Calculated properties

Formula & Symmetry & Functional & K0 [GPa] \\
\hline
Pb2MgTeO6 & Fm-3m & DFT-r2SCAN & 136 \\